Calculated properties

formula & symmetry & method & result \\
\hline
CdHg4S2Se4Zn & Cm & DFT (PBEsol) & transverse speed of sound in a polycrystal 1.510 km/s; elastic Debye temperature 170.1 K \\
Co5Ga6Mn & Immm & DFT (PBEsol) & volume 11.6 Å³ per atom \\